an N vacancy with added S near the interface of SiO2 on the polar faces of GaN, 1.3 Å into the GaN from interface 1, the Ga face, (0001), of GaN against SiO2 by DFT-HSE06 (remark: one site in one model; the defect moves or rebonds away from this site; includes a wider rearrangement of the stack; a lower state of another sort isn't counted; its rebonding leaves an atom further out short of a bond; not checked against measurements) → binding energy (positive if bound) relative to a free S atom (Fermi level at the VBM of GaN) 1.49 eV, binding energy (positive if bound) relative to a free S atom (Fermi level at mid-gap of GaN) 4.70 eV